W4S5Se3 (space group Pm), Pm order with 40% unlike pairs by PBEsol (remark: doubtful: it includes the strain energy of another functional's geometry) => energy measured from that of the Pm ordering with an unlike-pair fraction of 45% 2.241 meV atom⁻¹